Calculated properties

crystal & case & theory & remark & E$_{seg}$ relative to a substitutional site in bulk Ir (negative if bound) [eV] \\
\hline
sigma-5 (310)[001] symmetric tilt grain boundary in fcc Ir with Co impurity & substituting on the most compressed Ir site, one solute atom per 0.94 nm² & r²SCAN & this method missed its lab check & 0.02 \\